Within DFT (r2SCAN), an O atom (bonded to 1 Ga and 2 Zn; 3.20 Å from the defect) at interstitial H (charge -1; as H on metal; nearest metals Zn at 1.6 Å, Zn at 2.0 Å, Zn at 2.4 Å, Ga at 2.5 Å and Ga at 2.9 Å) in amorphous ternary oxide containing gallium and zinc in a mole ratio of 1 to 2 (remark: such values missed their lab check; a learned potential made the glass; usually not the lowest form at this charge; includes a lasting rearrangement of the glass) is found to have a quadrupole coupling C_Q of ¹⁷O of -4.11 MHz and a field-gradient asymmetry η of 0.72.

The etch step (*Si)3CH + F(g) → (*Si)3C• + HF(g) (F• taking H) on H-saturated 4H-SiC(000-1), where each top C atom holds one H (0.98 nm² surface cell) was studied in HSE06-D3(BJ)//r2SCAN+rVV10 with a ωB97M-V cluster correction (remark: not checked against measurements; on the hexagonally stacked one of this polytype's two terraces), where its reaction energy (from the separated reactants to the separated products) equals -1.45 eV, its reaction energy (from the separated reactants to the adsorbed products, before desorption) equals -1.82 eV and its desorption energy of the gaseous product equals 0.37 eV.

Within rev-vdW-DF2, the elementary step CH3OH* → CH3O* + H* on F-covered Ru(0001) with 11.8 preadsorbed F atoms per nm² (surface cell area 1.02 nm²) (remark: the barrier may be too high, as the path starts above the reactants' lowest state) is found to have a O-H distance in the transition state (breaking bond) of 1.45 Å, a magnitude of the transition state's imaginary frequency (rigid slab) of 1202 cm-1, a net Bader charge on the adsorbate in the transition state of -0.11 e and a zero-point correction to the forward barrier of -0.22 eV.

The etch step (*Si)2(*SiH)Si• + FNO(g) → (*Si)2(*SiH)SiF + NO(g) (the dangling bond taking F from FNO) on hydrogen-passivated Si(100)-2×1 surface with one hydrogen atom on each dimer atom (1.18 nm² surface cell) was studied in HSE06-D3(BJ)//r2SCAN+rVV10 (remark: its k-points omit Γ, so the gap may be too wide), where its calculated gap of the thin slab with its surface states (before the step) equals 1.48 eV, its highest occupied level of the slab (before the step, relative to vacuum) equals -5.30 eV and its lowest unoccupied level of the slab (before the step, relative to vacuum) equals -3.83 eV.